Computed values

r2SCAN meta-GGA gives a sheet of HfZrN2Br2 (+1.5% uniaxial strain in its plane, at right angles to a shortest lattice vector) an ionization energy of 6.5 eV. PBE0@PBE gives RbSbF6 [R-3] (-2.4% biaxial strain in the (10-10) plane) a calculated smallest direct gap of 8.332 eV. BLYP gives monoclinic ZrO2 [P21/c] (-3% biaxial strain in the (001) plane) (remark: doubtful) a hole mass (harmonic mean over directions) of 1.566 m_e. GGA-PBE gives TiMoCN [P3m1] (-1% uniaxial strain along [0001]) a volume of 10 Å³/atom. LAK gives Ti2PbSiO6 [P4mm] a hole mass (harmonic mean over directions) of 0.788 m_e. PET-MAD-S 1.6 (machine-learned potential) predicts that Li2TaNbO6 [R3] (+2.4% biaxial strain in the (0001) plane) has a volume of 12 Å³/atom. DFT-LDA predicts that ReWS3Se [P3m1] (remark: doubtful: it includes the strain energy of another functional's geometry) has an energy of formation of -0.6 eV/atom. vdW-DF gives MoTaNbC3 [P3m1] (remark: doubtful: it includes the strain energy of another functional's geometry) an energy of formation of -0.4 eV/atom. PET-MAD-S 1.6 (machine-learned potential) predicts that Ge5SiN8 [F-43m] (+1% uniaxial strain along [001]) has a volume of 10 Å³/atom. PBE+D4 predicts that Al3InPAs3 [Pm] (uniaxially strained by -0.8% along [001]) has a mean electron mass of 0.28 m_e. GGA-PBEsol predicts that Be2PbGe2 [P4/nmm] (uniaxially strained by +4.5% along [100]) has an energy relative to the unstrained cell of 4.738 meV/atom and a uniaxial stress, positive in tension of 2.182 GPa. r2SCAN meta-GGA gives perovskite-type Rh3GdB (uniaxially strained by -2.4% along [001]) a density of states within about 0.2 eV of the Fermi level of 0.485 states/eV per atom, a spin polarisation near the Fermi level of 13.57 % and a largest spin moment on one atom of 6.831 μB.